{"formula": "polar orthorhombic (Pca21) Hf0.5Zr0.5O2 with La on 6.25% of the cation sites and Ta on 6.25% of the cation sites", "case": "stress-free, one quasi-random Hf14Zr14La2Ta2O64 cell, uniform polarization reversal with oxygen crossing the cation planes, through Pbcm", "xc": "r2SCAN+rVV10", "volume per cation site (at the transition state) [Å³]": 33.40, "calculated band gap (at the transition state) [eV]": 4.08}
{"formula": "GaN (wurtzite), Mg content 4.17% and Nb content 2.08% of cation sites", "case": "stress-free, single Ga45Mg2NbN48 special quasirandom structure, collective polarization reversal through the hexagonal-BN-like intermediate", "xc": "r2SCAN+rVV10", "volume per cation site (at the transition state) [Å³]": 22.33, "c/a ratio (at the transition state)": 1.414, "calculated band gap (at the transition state) [eV]": 1.87}
{"formula": "layered hexagonal (held flat) GaN with Zn on 12.5% of the cation sites and compensating vacancies on 4.17% of the N sites", "case": "stress-free, one quasi-random Ga42Zn6N46 cell", "xc": "r2SCAN+rVV10", "volume per cation site [Å³]": 22.32, "c/a ratio": 1.393}
{"formula": "wurtzite GaN doped with 8.33% Y on the cation sites", "case": "no applied stress, one quasirandom Ga44Y4N48 supercell, lowest-energy route found for polarity inversion of 48 f.u., path unconstrained", "xc": "r2SCAN+rVV10", "volume per cation site (at the transition state) [Å³]": 24.15, "c/a ratio (at the transition state)": 1.643, "calculated band gap (at the transition state) [eV]": 2.14}
{"formula": "polar orthorhombic ZrO2 (space group 29) with cation-site Sr at 3.12% and compensating O vacancies on 1.56% of the O sublattice", "case": "coherent with the (111) plane of the polar phase at +1% biaxial strain, in its own most stable orientation, one SQS supercell (Zr31SrO63)", "xc": "r2SCAN+rVV10", "volume per cation site [Å³]": 34.54, "mean in-plane stress (positive if tensile) [GPa]": 3.2}
{"formula": "polar orthorhombic ZrO2 (space group 29) with cation-site Mg at 3.12% and compensating O vacancies on 1.56% of the O sublattice", "case": "coherent with the (001) plane of the polar phase at -2% biaxial strain, in its own most stable orientation, one SQS supercell (Zr31MgO63)", "xc": "r2SCAN+rVV10", "volume per cation site [Å³]": 33.77, "mean in-plane stress (positive if tensile) [GPa]": -1.3}
{"formula": "monoclinic HfO2 (P21/c) with uncompensated O vacancies on 3.12% of O sites", "case": "pseudomorphic to the polar phase's (001) plane biaxially strained by +2%, adopting its own minimum-energy orientation, Hf32O62 cell", "xc": "r2SCAN+rVV10", "volume per cation site [Å³]": 34.35, "mean in-plane stress (positive if tensile) [GPa]": 0.1}
{"formula": "AlN (wurtzite), Zr content 18.8% of cation sites, compensating cation vacancies 6.25% of cation sites", "case": "no applied stress, one quasirandom Al36Zr9N48 supercell, lowest-energy route found for polarity inversion of 48 f.u., path unconstrained", "xc": "r2SCAN+rVV10", "volume per cation site (at the transition state) [Å³]": 22.82, "c/a ratio (at the transition state)": 1.579, "calculated band gap (at the transition state) [eV]": 3.02}
{"formula": "(Mg, Ti) co-doped layered hexagonal AlN with 4.17% Mg and 4.17% Ti on the cation sites, layers held flat", "case": "no applied stress, one SQS realization with cell contents Al44Mg2Ti2N48", "xc": "r2SCAN+rVV10", "volume per cation site [Å³]": 19.65, "c/a ratio": 1.253}
{"formula": "anion-doped polar o-HfO2 with 6.25% of the anion sites occupied by N and 3.12% of the O sites vacant as charge compensation", "case": "supercell of Hf32O58N4, σij = 0 for all components", "xc": "r2SCAN+rVV10", "volume per cation site [Å³]": 33.13, "mean polar displacement of the anions from their fluorite sites [Å]": 0.233}
{"formula": "B3-type AlN with cation-site occupancies of 12.5% Ca and 12.5% Ti", "case": "no applied stress, one SQS realization with cell contents Al36Ca6Ti6N48", "xc": "r2SCAN+rVV10", "volume per cation site [Å³]": 22.74}
{"formula": "(Zn, Ta) co-doped layered hexagonal AlN with 25% Zn and 12.5% Ta on the cation sites, layers held flat", "case": "no applied stress, one SQS realization with cell contents Al30Zn12Ta6N48", "xc": "r2SCAN+rVV10", "volume per cation site [Å³]": 21.17, "c/a ratio": 1.294}
{"formula": "wurtzite Al0.75Sc0.25N doped with 8.33% La on the cation sites", "case": "(0001) film, equibiaxial strain +2%, one SQS realization, cell contents Al32Sc12La4N48", "xc": "r2SCAN+rVV10", "volume per cation site [Å³]": 24.34, "c/a ratio": 1.485, "mean internal parameter u": 0.4031, "mean in-plane stress (positive if tensile) [GPa]": 5.4}
{"formula": "wurtzite AlN doped with 29.2% Sc on the cation sites", "case": "stress-free, single Al34Sc14N48 special quasirandom structure, collective polarization reversal through the hexagonal-BN-like intermediate", "xc": "r2SCAN+rVV10", "volume per cation site (at the transition state) [Å³]": 21.67, "c/a ratio (at the transition state)": 1.293, "calculated band gap (at the transition state) [eV]": 2.08}
{"formula": "noncentrosymmetric orthorhombic Pca2₁ polymorph of HfO2", "case": "(101) epitaxial film, in-plane biaxial strain -1%", "xc": "r2SCAN+rVV10", "volume per cation site [Å³]": 32.72, "mean polar displacement of the anions from their fluorite sites [Å]": 0.294, "mean in-plane stress (positive if tensile) [GPa]": -4.2}
{"formula": "centrosymmetric orthorhombic (Pbcn) Hf0.5Zr0.5O2 with Y dopants on 3.12% and Ta dopants on 3.12% of the metal sites", "case": "no applied stress, one SQS realization with cell contents Hf15Zr15YTaO64", "xc": "r2SCAN+rVV10", "volume per cation site [Å³]": 36.72}
{"formula": "wurtzite AlN with Ca on 16.7% of the cation sites and Si on 16.7% of the cation sites", "case": "stress-free, one quasi-random Al32Ca8Si8N48 cell", "xc": "r2SCAN+rVV10", "volume per cation site [Å³]": 22.24, "c/a ratio": 1.596, "mean internal parameter u": 0.3833}
{"formula": "wurtzite GaN with Ca on 8.33% of the cation sites and Si on 8.33% of the cation sites", "case": "(0001) film at +2% biaxial strain, one quasi-random Ga40Ca4Si4N48 cell", "xc": "r2SCAN+rVV10", "volume per cation site [Å³]": 23.76, "c/a ratio": 1.576, "mean internal parameter u": 0.3822, "mean in-plane stress (positive if tensile) [GPa]": 7.1}
{"formula": "scandium-doped wurtzite GaN (50% of cation sites) with dopants only in alternate basal planes", "case": "supercell of Ga24Sc24N48, σij = 0 for all components", "xc": "r2SCAN+rVV10", "volume per cation site [Å³]": 25.60, "c/a ratio": 1.556, "mean internal parameter u": 0.3899}
{"formula": "vacancy-compensated La-doped Hf0.5Zr0.5O2 in the antipolar Pbca structure, 6.25% La on cation sites, 1.56% V_O on O sites", "case": "coherent with the (111) plane of the polar phase at +3% biaxial strain, in its own most stable orientation, one SQS supercell (Hf15Zr15La2O63)", "xc": "r2SCAN+rVV10", "volume per cation site [Å³]": 35.09, "mean in-plane stress (positive if tensile) [GPa]": 8.3}
{"formula": "tetragonal P42/nmc ZrO2", "case": "in-plane lattice fixed to the polar phase's (011) plane at -1% biaxial strain, most stable orientation of this phase", "xc": "r2SCAN+rVV10", "volume per cation site [Å³]": 33.51, "mean in-plane stress (positive if tensile) [GPa]": -1.2}
{"formula": "Hf0.5Zr0.5O2 (Pca2₁) doped with Ge at 6.25% of the cation sublattice", "case": "(111) film, equibiaxial strain -2%, one SQS realization, cell contents Hf15Zr15Ge2O64", "xc": "r2SCAN+rVV10", "volume per cation site [Å³]": 32.69, "mean polar displacement of the anions from their fluorite sites [Å]": 0.253, "mean in-plane stress (positive if tensile) [GPa]": -8.3}
{"formula": "tetragonal Hf0.5Zr0.5O2:Ti (P42/nmc, Ti at 6.25% of cations)", "case": "coherent with the (111) plane of the polar phase at +2% biaxial strain, in its own most stable orientation, one SQS supercell (Hf15Zr15Ti2O64)", "xc": "r2SCAN+rVV10", "remark": "the tetragonal cell is distorted, and is tetragonal only on average", "volume per cation site [Å³]": 33.68, "mean in-plane stress (positive if tensile) [GPa]": 1.4}
{"formula": "zinc-blende-type Al0.67Sc0.33N alloyed with Gd at a cation fraction of 12.5%", "case": "no applied stress, one SQS realization with cell contents Al26Sc16Gd6N48", "xc": "r2SCAN+rVV10", "volume per cation site [Å³]": 25.04}